Simulation summary

Mg2LaPd2 intermetallic (space group I4/mmm), (100) facet, 4.1 Å thick film by HSE → calculated band-gap energy 0.0 eV
Ca2Rh6B (space group Fm-3m), (111) surface, 4.7 Å film by r²SCAN → calculated band-gap energy 0.0 eV
TiIrGe (titanium iridium germanide) (space group P-6m2), Sb substituting for Ge, 1/12 substitution by r2SCAN+D3(BJ)+SOC → mean density of states in a window of roughly ±0.4 eV centred on EF 0.591 states/eV per atom
ordered Mg0.5Zn0.5Ga2O4 (space group C2/m), neutral Ga-site vacancy (6-fold site), supercell of 28 atoms by r2SCAN+D3(BJ)-ATM → net magnetic moment of the simulation cell (spin only) 3 Bohr magnetons, largest on-site spin moment 0.555 Bohr magnetons
ordered LaPd2Zn1.5Hg0.5 (space group C222) by MACE-MPA-0 (machine-learned potential) → transverse sound velocity vt of the polycrystalline aggregate 1.362 km s⁻¹, Debye characteristic temperature from elastic data 167.5 K
BaPd4BiP2 (barium palladium bismuth phosphide) (space group P4/mmm), As substituting for Bi, 1/4 substitution by r²SCAN → substitution energy E_sub -0.1 eV
Sc2GaAl3N6 (scandium gallium aluminum nitride) (space group P4mm), Ti substituting for Sc (site 1 of 2), 1/8 substitution by HSE → calculated energy gap between occupied and unoccupied states 0.000 eV
MgCoZn11 (space group P-1) by mBEEF → mean density of states in a window of roughly ±0.4 eV centred on EF 0.326 states/eV per atom
ordered Hg0.75Zn0.25Te(11-20) surface (space group R3m), 6.8 Å thick film by r²SCAN → electron affinity χ 4.0 eV
Pt2SnBi intermetallic (space group P-6m2), (11-20) facet, 4.2 Å thick film by optB86b-vdW (remark: doubtful) → work function Φ 4.2 eV
TiSi5C6 (space group R3), neutral C vacancy (site 1 of 4), 48-atom cell by HSE (remark: doubtful) → calculated width of the largest electronic gap close to EF 1.147 eV
CdZnSeTe (space group Cc), (010) surface, 8.6 Å film by HSE → surface formation energy 0.3 J m-2
TiCo7 intermetallic (space group Fm-3m), neutral Co-site vacancy (next to 12 Co), supercell of 32 atoms by r2SCAN+rVV10 (remark: doubtful) → mean density of states in a window of roughly ±0.4 eV centred on EF 0.622 states/eV per atom, spin polarization around the Fermi energy -63.33 %, net magnetic moment of the simulation cell (spin only) 40.48 Bohr magnetons, largest on-site spin moment 2.024 Bohr magnetons
PtSe (platinum selenide) (space group P42/m), neutral Pt interstitial, Pt-rich limit, 32-atom supercell by SevenNet-l3i5 (machine-learned potential) → E_form 2.6 eV
Cr6AlP (space group Pm-3), Cl substituting for P, 1 in 4 by r²SCAN → substitution energy E_sub 5.1 eV
RuZnSn4 intermetallic (space group I4/mcm) by BEEF-vdW (remark: doubtful: the k-mesh, or the interpolation on it, may be too coarse) → mean density of states in a window of roughly ±0.4 eV centred on EF 0.315 states/eV per atom
cobalt distannide (CoSn2) (space group I4/mcm), Hf substituting for Co, 1/8 substitution by HSE → mean density of states in a window of roughly ±0.4 eV centred on EF 0.378 states/eV per atom
HfMn6Ge6 (hafnium manganese germanide) (space group P6/mmm), neutral Mn on the Ge site (site 1 of 3), supercell of 39 atoms by GGA-PBEsol (remark: doubtful) → mean density of states in a window of roughly ±0.4 eV centred on EF 0.647 states/eV per atom, spin polarization around the Fermi energy 16.61 %, net magnetic moment of the simulation cell (spin only) 29.76 Bohr magnetons, largest on-site spin moment 2.607 Bohr magnetons
MnBiVO5 (manganese bismuth vanadium oxide) (space group P1), Cu substituting for Mn, 1/4 substitution by GGA-PBEsol → net magnetic moment of the simulation cell (spin only) 4 Bohr magnetons, largest on-site spin moment 3.929 Bohr magnetons
MgGaAs (magnesium gallium arsenide) (space group C2), (001) facet, 15.0 Å thick film by GGA-PBEsol → work function Φ 3.4 eV
TaMo7N8 (space group Cm), P substituting for N (site 5 of 6), 1 in 16 by GAM (remark: doubtful: it includes the strain energy of another functional's geometry) → substitution energy E_sub 0.8 eV
RhPd3 intermetallic (space group Pm-3m), neutral Rh on the Pd site, Rh-rich limit, 32-atom supercell by BEEF-vdW → E_form 0.2 eV
Y2FeCo3 intermetallic (space group P63/mmc) by SevenNet-l3i5 (machine-learned potential) → elastic stiffness c44 14.23 GPa, polycrystalline Poisson's ratio ν (Hill average) 0.381, polycrystalline P-wave velocity 3.909 km s⁻¹, transverse sound velocity vt of the polycrystalline aggregate 1.714 km s⁻¹, Debye characteristic temperature from elastic data 229.5 K
CaAg2S2 (calcium silver sulfide) (space group P-3m1), (11-20) facet, 8.3 Å thick film by GGA-PBEsol → electron affinity χ 3.7 eV